Within DFT (PBEsol), PtSr2 [R-3m, no. 166] is found to have a formation enthalpy of -0.55 eV/atom.

C3V2Zr2 [C2/m, no. 12] was studied in r2SCAN meta-GGA, where its formation enthalpy equals -0.87 eV/atom.

ZrGe [F-43m] was studied in HSE06 hybrid DFT (remark: doubtful: it includes the strain energy of another functional's geometry), where its formation enthalpy equals 0.21 eV/atom.

Si2Sn [Pm, no. 6] was studied in PET-MAD-S 1.6 (machine-learned potential), where its formation enthalpy equals 0.14 eV/atom.

Sc2SiO5 [Pnma] was studied in DFT (PBEsol), where its formation enthalpy equals -3.34 eV/atom.

Within HSE06 hybrid DFT, HgIn4Sb4Te [R3m, no. 160] (remark: doubtful: it includes the strain energy of another functional's geometry) is found to have a formation enthalpy of -0.24 eV/atom.

Zn3Al3Si2TaO14 [P321] was studied in HSE06 hybrid DFT, where its formation enthalpy equals -2.56 eV/atom.

CoMg5Pd4 [P4/mmm, no. 123] was studied in HSE06 hybrid DFT (remark: doubtful: it includes the strain energy of another functional's geometry), where its formation enthalpy equals -0.62 eV/atom.

Ge3La3Ru2 [C2/m, no. 12] was studied in PET-OMat-S (machine-learned potential), where its formation enthalpy equals -0.60 eV/atom.

Within SevenNet-l3i5 (machine-learned potential), Ga2Mg6Zn [P-62m, no. 189] is found to have a formation enthalpy of -0.11 eV/atom.

Within r2SCAN+rVV10, FeAs [I41md] is found to have a formation enthalpy of 0.10 eV/atom. When FeAs (westerveldite, Pnma) is measured, the formation enthalpy is -43.51 kJ/mol (298.15 K).

Within r2SCAN+rVV10, Ge4Se4SnTe [R3m, no. 160] is found to have a formation enthalpy of -0.19 eV/atom.

epsilon-InSe [P-6m2] was studied in r2SCAN+SOC (remark: doubtful: it includes the strain energy of another functional's geometry), where its formation enthalpy equals -0.68 eV/atom. In the lab, InSe (rhombohedral, R3m) shows a formation enthalpy of -118 kJ/mol (298 K).

Within DFT (PBEsol), N2O3Sc6 [C2/m, no. 12] is found to have a formation enthalpy of -2.52 eV/atom.

Within r2SCAN+rVV10, B2InN2Sb [P3m1, no. 156] is found to have a formation enthalpy of 0.34 eV/atom.

Mn6N2SnZn [P4/mmm, no. 123] was studied in DFT-LDA, where its formation enthalpy equals -0.37 eV/atom.

Within HSE06 hybrid DFT, PbSn4 [P-3m1, no. 164] (remark: doubtful: it includes the strain energy of another functional's geometry) is found to have a formation enthalpy of 0.15 eV/atom.

Within DFT-LDA, C18H10Cl2O2Se2 [P-1] (remark: doubtful: it includes the strain energy of another functional's geometry) is found to have a formation enthalpy of -0.09 eV/atom.

Mg3Se7Zn4 [R3m, no. 160] was studied in HSE06 hybrid DFT, where its formation enthalpy equals -1.10 eV/atom.

Within DFT-LDA, HfNb2P [Cmcm, no. 63] (remark: doubtful: it includes the strain energy of another functional's geometry) is found to have a formation enthalpy of -0.81 eV/atom.

Within PET-MAD-S 1.6+D3(BJ) (machine-learned potential), Al3AsSe4Zn [P1, no. 1] is found to have a formation enthalpy of -0.90 eV/atom.

Within HSE06 hybrid DFT, Al2Mo2Ti [P4/mbm, no. 127] is found to have a formation enthalpy of -0.30 eV/atom.

TiCo3 [Fm-3m] was studied in MACE-MPA-0 (machine-learned potential), where its formation enthalpy equals -0.14 eV/atom.

Within DFT (PBEsol), Cd4ZnHgTe6 [P1] is found to have a formation enthalpy of -0.34 eV/atom.

TiNbNiSi3 [Amm2] was studied in SCAN (remark: doubtful: it includes the strain energy of another functional's geometry), where its formation enthalpy equals -0.43 eV/atom.

Within TPSS, Al2B2MoNb3 [P3m1, no. 156] is found to have a formation enthalpy of -0.39 eV/atom.

S2Se2Sn7Te3 [R-3m, no. 166] was studied in MACE-MPA-0 (machine-learned potential), where its formation enthalpy equals -0.36 eV/atom.

Co4Hf5Mn [P4/mmm, no. 123] was studied in DFT (PBEsol), where its formation enthalpy equals -0.36 eV/atom.

Within PET-MAD-S 1.6 (machine-learned potential), AuPd7 [Fm-3m, no. 225] is found to have a formation enthalpy of -0.01 eV/atom.

NbO4Y [I4_1/amd, no. 141] was studied in DFT (PBEsol), where its formation enthalpy equals -3.18 eV/atom.

AuCu2FrS2 [C2/m, no. 12] was studied in DFT (PBEsol), where its formation enthalpy equals -0.48 eV/atom.

Al6Ge5 [R-3c, no. 167] was studied in r2SCAN meta-GGA, where its formation enthalpy equals 0.04 eV/atom.